Simulation summary

HfNb2Te6 (C2/m) / SOGGA (remark: doubtful: it includes the strain energy of another functional's geometry) / formation energy from the elements: -0.54 eV atom⁻¹